Computed values

1. CuAsF5 (C2/c, no. 15): r2SCAN+U+rVV10 net magnetic moment 0.00 μB/atom
2. CeCuMgS3 (P21/m, no. 11): DFT (r2SCAN) net magnetic moment 0.17 μB/atom